Calculated properties

| Compound | Symmetry | Method | Zr 4d partial density of states at the Fermi level per eV per Zr atom | Mn 3d partial density of states at the Fermi level per eV per Mn atom | S 3p partial density of states at the Fermi level per eV per S atom |
|---|---|---|---|---|---|
| Zr6MnS2 | P-62m | DFT-r2SCAN | 0.78 | 0.88 | 0.065 |